Computed values

r²SCAN predicts that CaTiCl6 (R-3) has an E_f of -2.11 eV atom⁻¹.

PBEsol predicts that NaLiCa2Br6 (R3) has an E_f of -1.97 eV atom⁻¹.

BEEF-vdW gives MgCdCo2Te4 (I-4m2) (remark: doubtful: it includes the strain energy of another functional's geometry) an E_f of -0.06 eV atom⁻¹.

r²SCAN+D3(BJ) predicts that C6H22Br4N2Sn (P-1) has an E_f of -0.38 eV atom⁻¹.

TM gives SbSeO (I4/mmm) an E_f of -0.78 eV atom⁻¹.

rMS-RPBEl predicts that Ta2Co7 (C2/m) (remark: doubtful: it includes the strain energy of another functional's geometry) has an E_f of -0.17 eV atom⁻¹.

SOGGA11 gives CuAuSn (R-3m) an E_f of -0.09 eV atom⁻¹.

PBEsol gives SbScO3 (R3m) an E_f of -2.47 eV atom⁻¹.